DFT results

Crystal & Space group & System & experimental value & Theory & Theoretical largest spacing between adjacent energy levels near the Fermi level [eV] & Theoretical electronic gap between occupied and empty levels [eV] \\
\hline
CsKSe$_{5}$ & Cm, no. 8 & neutral Cs monovacancy (VCs), 28-atom cell & - & HSE06 & 1.556 & 0.000 \\
chalcopyrite CuGaSe$_{2}$ & I-42d, no. 122 & - & band gap = 1.68 eV (chalcopyrite) & HSE06 & 1.392 & 1.392 \\